First-principles data

An arsenic-on-hafnium substitution in monoclinic hafnium oxide (P21/c, #14) (overall spin moment 0 μB when the defect charge is +1, 1 μB when it is 0) was studied in DD-r2SCAN (remark: one charge is never the lowest (negative U); the host also self-traps holes; such values missed their lab check), where its photon energy of vertical emission on hole capture at charge 0, if radiative equals 1.04 eV and its vertical photoionization energy for hole emission from charge state +1 equals 5.62 eV. A nickel-on-silicon substitution in 4H-silicon carbide (Si(h) site, total magnetization 2 μ_B (q = 0) and 3 μ_B (q = -1)) was studied in HSE06 (remark: such energies were too low in their lab check), where its vertical luminescence energy for conduction-band electron capture, initial defect charge 0 equals 2.03 eV, its optical ionization energy (vertical) for electron detrapping from charge -1 equals 2.57 eV, its photon energy of vertical emission on hole capture at charge -1, if radiative equals 0.57 eV and its vertical photoionization energy for hole emission from charge state 0 equals 1.12 eV. Interstitial C in beta-Si3N4 (P63/m) (net spin 1 μB at charge +3 and 0 μB at charge +2, in a metastable form at charge +2) was studied in HISS (remark: such values missed their lab check), where its vertical luminescence energy for conduction-band electron capture, initial defect charge +3 equals 3.82 eV and its vertical photoionization energy for hole emission from charge state +3 equals 2.80 eV. Within HISS, a silicon-on-zirconium substitution in monoclinic zirconia (P21/c, #14) (overall spin moment 1 μB when the defect charge is -1, 0 μB when it is -2) (remark: a lower electronic state was found; the host also self-traps holes; such values missed their lab check) is found to have a photon energy of vertical emission on hole capture at charge -2, if radiative of 4.35 eV. Within HISS, a gold interstitial in quartz (silica) (P3221, #154) (overall spin moment 0 μB when the defect charge is +1, 1 μB when it is 0) (remark: one charge is never the lowest (negative U); such values missed their lab check) is found to have a vertical luminescence energy for conduction-band electron capture, initial defect charge +1 of 0.82 eV, an optical ionization energy (vertical) for electron detrapping from charge 0 of 4.74 eV, a photon energy of vertical emission on hole capture at charge 0, if radiative of 4.23 eV and a vertical photoionization energy for hole emission from charge state +1 of 8.15 eV. B on Si's site next to a vacancy of Si in diamond cubic Si (Fd-3m) (net spin 0 μB at charge +1 and 1 μB at charge 0) was studied in HSE06 (remark: such energies were too low in their lab check), where its vertical luminescence energy for conduction-band electron capture, initial defect charge +1 equals 0.68 eV, its optical ionization energy (vertical) for electron detrapping from charge 0 equals 1.07 eV, its photon energy of vertical emission on hole capture at charge 0, if radiative equals 0.07 eV and its vertical photoionization energy for hole emission from charge state +1 equals 0.46 eV. A vacancy of Si in HfSiO4 (I41/amd) (net spin 4 μB at charge +2 and 3 μB at charge +1, in a metastable form at charge +1) was studied in HSE06 (remark: the same atoms are lower as another defect; such energies were too low in their lab check), where its vertical luminescence energy for conduction-band electron capture, initial defect charge +2 equals 5.55 eV and its vertical photoionization energy for hole emission from charge state +2 equals 1.70 eV. Within r2SCAN, a silicon monovacancy in zinc-blende GeSi (F-43m, #216) (ordered alloy, total magnetic moment 3 μB for q = -1 and 2 μB for q = -2) (remark: the spin is unsure; such energies were too low in their lab check) is found to have a vertical luminescence energy for conduction-band electron capture, initial defect charge -1 of 0.07 eV, an optical ionization energy (vertical) for electron detrapping from charge -2 of 0.29 eV, a photon energy of vertical emission on hole capture at charge -2, if radiative of 0.49 eV and a vertical photoionization energy for hole emission from charge state -1 of 0.70 eV.